First-principles data

Within DFT (r2SCAN), cubic Ag2ZrIn (space group Fm-3m) is found to have a dip position in the reflection spectrum of 440 nm and a reflectivity at the dip wavelength of 39 %.